DFT results

- GaN(10-10) with each topmost Ga capped by one OH and each topmost N by one H, etch step *Ga + *OH + HF(g) → *Ga-F + H2O(g) (HF turning OH into H2O), simulation cell of 0.99 nm²: r2SCAN+rVV10 (remark: not checked against measurements) reaction barrier measured from the adsorbed initial state 0.17 eV, barrier height relative to the separated reactants -0.70 eV, reverse activation barrier with respect to the adsorbed final state 0.17 eV, maximum energy increase from any state to any later state along the reaction path, counting desorption 0.62 eV
- H-terminated InN(0001) apart from the reaction site, reaction H2(g) + CH3* → H* + CH4(g) (exchange with a surface group; the molecule's H atom bonds to the surface group's C atom, and the rest of the molecule stays on the surface) at a surface In atom, 75% H coverage of the top-layer atoms, H bonded to a neighbouring In, lateral cell area 1.30 nm²: r2SCAN+rVV10 (remark: not checked against measurements) activation energy with respect to the adsorbed reactant 0.88 eV, transition state energy with respect to the isolated reactants 0.70 eV, Eb,rev referenced to the adsorbed products 1.33 eV, energetic span δE, max(Ej − Ei) with state j after state i, desorption included 0.88 eV
- H-terminated Ge(001)-(2×1) except at the reaction site, reaction Si2H6(g) → SiH3* + SiH3* (dissociative adsorption; SiH3 goes to the Ge atom and SiH3 to the Si atom) at the two atoms of one dimer (bare Ge and bare Si), A = 2.56 nm² per surface cell: RPBE//r2SCAN+rVV10 (remark: r2SCAN+rVV10 missed its lab check on barriers) activation energy with respect to the adsorbed reactant 0.55 eV, transition state energy with respect to the isolated reactants 0.80 eV, activation energy of the reverse reaction 2.26 eV, overall activation energy, largest rise from any state to a later one 0.80 eV
- bare (100) face of TiN, reaction Si(nBu)(OH)3 → Si(nBu)(OH)2* + OH* (Si(nBu)(OH)3 = butyltrihydroxysilane), A = 1.16 nm² per cell: rev-vdW-DF2//r2SCAN+rVV10 (remark: r2SCAN+rVV10 missed its lab check on barriers) energy barrier with respect to the adsorbed state 0.67 eV, TS energy relative to separated reactants -1.09 eV
- hydroxylated monoclinic HfO2(001) with 7.6 bridging OH/nm², reaction O-H* + Si2Cl6 → O-Si(SiCl3)Cl2* + HCl (first ligand exchange; SiCl3 = trichlorosilyl), A = 1.06 nm² per surface cell: ωB97M-V//r2SCAN+rVV10 (remark: r2SCAN+rVV10 missed its lab check on barriers; a higher saddle may lie on the way; a lower path may exist) activation energy with respect to the adsorbed reactant 1.97 eV, transition state energy with respect to the isolated reactants -0.43 eV, Ea,rev (from an intermediate) 1.82 eV, energetic span δE, max(Ej − Ei) with state j after state i, desorption included 1.97 eV
- amorphous SiO2 with 4.1 OH per nm², reaction O-H* + SiH3(NiPr2) → O-SiH2(NiPr2)* + H2 (SiH3(NiPr2) = (diisopropylamino)silane), 1.45 nm² cell: r2SCAN+rVV10 (remark: this method missed its lab check on barriers; one patch of a glass that a learned potential made; the adsorbed and transition states count from slightly different forms of the surface; the slab has a lower form) energy barrier with respect to the adsorbed state 1.60 eV
- Si(100)-(2×1), with one H on each dimer atom, reaction Si-H* + SiH2I2 → Si-SiH2I* + HI, 1.18 nm² cell: r2SCAN+rVV10 (remark: this method missed its lab check on barriers; other bonds change too; the saddle may be that of another motion) energy barrier with respect to the adsorbed state 1.58 eV, TS energy relative to separated reactants 1.21 eV, maximum barrier from a local minimum on the reaction path 1.71 eV
- H-terminated Ge(100)-(2×1), one H per surface dimer atom, reaction Ge-H* + SiH3Cl → Ge-SiH3* + HCl, A = 1.28 nm² per cell: ωB97M-V//r2SCAN+rVV10 (remark: r2SCAN+rVV10 missed its lab check on barriers) energy barrier with respect to the adsorbed state 1.91 eV, TS energy relative to separated reactants 1.56 eV
- phosphosilicate glass with one P to eight Si (modelled as Si32P4O74), reaction Si-O + HF → Si-F + H-O of one molecule with one Si-O bond, at the bond with the lowest transition state found: r2SCAN on r2SCAN+rVV10 geometries (remark: barely checked against measurements; the glass is a bond-switching model; probably about 0.2 eV too low, to judge by coupled cluster on molecules; the molecule may have easier ways to react) energy barrier relative to the most stable pre-reaction complex at the bond 0.89 eV
- Al2SiO5 with an amorphous structure, reaction Al-O + H2O → Al-OH + H-O of one molecule with one Al-O bond, attack at Al 4-fold coordinated by O, leaving O 2-fold coordinated by Al with a 126° bond angle, one 1.7 Å bond chosen for low TS and product energies: r2SCAN on r2SCAN+rVV10 geometries (remark: barely checked against measurements; a learned potential made the glass; other bonds change too; probably about 0.2 eV too low, to judge by coupled cluster on molecules; the search is unsure in glasses with a metal; includes the molecule's move from another atom, where it may react more easily; next to no barrier is left with zero-point energy; the attacked bond doesn't fully break) energy barrier relative to the most stable pre-reaction complex at the bond 0.07 eV
- amorphous Si3N4 with 4.3 NH2 and 4.3 NH per nm², reaction N-H* + MoF6 → N-MoF5* + HF at a full inhibitor layer of acetic acid (bound by AcOH + NH2* → C2H3O2* + NH3; 4.3 per nm²), 1.16 nm² cell: HSE06-D3(BJ)//r2SCAN+rVV10 (remark: not checked against measurements; its edge-sharing tetrahedra may be unusually reactive; its electronic state is in doubt; one patch of a glass that a learned potential made; the slab has a lower form) energy barrier with respect to the adsorbed state 0.99 eV
- pristine (101) facet of anatase TiO2, etch step *TiCl + HCl(g) → *TiCl-Cl + H (on 1 O) (HCl splitting its H-Cl bond; once the site has reacted with 1 HCl), surface area of 1.16 nm² per cell: ωB97M-V//r2SCAN+rVV10 (remark: not checked against measurements; a higher saddle may lie on the way; the saddle covers only a later part of the step) reaction barrier with respect to the adsorbed reactant 0.19 eV, TS energy relative to separated reactants -0.45 eV
- amorphous Al2O3 with 7.2 OH per 100 Å² of surface, reaction C5H10F3OSi* + H* → C5H11F3OSi at a full inhibitor layer of (dimethylamino)dimethyl(3,3,3-trifluoropropyl)silane (bound by SiMe2(C2H4CF3)(NMe2) + H* → SiC5H10F3* + C2H7N; 1.8 per nm²), A = 1.11 nm² per cell: HSE06-D3(BJ)//r2SCAN+rVV10 (remark: r2SCAN+rVV10 missed its lab check on layers' densities and losses; one patch of a glass that a learned potential made; the slab has a lower form) activation barrier 1.31 eV, ΔE_rxn (adsorbed products) 1.26 eV, reaction energy to the separated products 2.50 eV, E_des of the gaseous product 1.24 eV
- amorphous Ta2O5 with 4.7 OH per 100 Å² of surface, reaction Mo(PhEt)2 → Mo(PhEt)* + PhEt (Mo(PhEt)2 = bis(ethylbenzene)molybdenum), A = 1.27 nm² per cell: optB88-vdW//r2SCAN+rVV10 (remark: r2SCAN+rVV10 missed its lab check on barriers; a lower path may exist; crowded by its periodic images; from a constrained structure, not a true saddle; one patch of a glass that a learned potential made; the slab has a lower form) energy barrier with respect to the adsorbed state 2.39 eV
- H-terminated 4H-SiC(0001) with bilayer steps, reaction Al(CH3)3(g) + H* → Al(CH3)2* + CH4(g) (exchange with a surface group; the two bonds swap partners) at a surface C atom at a step's edge, A = 2.62 nm² per surface cell: HSE06-D3(BJ)//r2SCAN+rVV10 (remark: not checked against measurements) activation energy with respect to the adsorbed reactant 1.81 eV, transition state energy with respect to the isolated reactants 1.21 eV, Eb,rev referenced to the adsorbed products 2.18 eV, energetic span δE, max(Ej − Ei) with state j after state i, desorption included 1.81 eV
- Si4O5N2 with an amorphous structure, reaction Si-N + NH3 → Si-NH2 + H-N of one molecule with one Si-N bond, single typical site: bond length 1.71 Å, Si under attack with 4 N neighbors, departing N with 3 Si neighbors and angles to the bond of 113° and 129°: rev-vdW-DF2 on r2SCAN+rVV10 geometries (remark: barely checked against measurements; a learned potential made the glass; other bonds change too; probably about 0.2 eV too low, to judge by coupled cluster on molecules; includes the molecule's move from another atom, where it may react more easily; the attacked bond doesn't fully break) energy barrier relative to the most stable pre-reaction complex at the bond 1.25 eV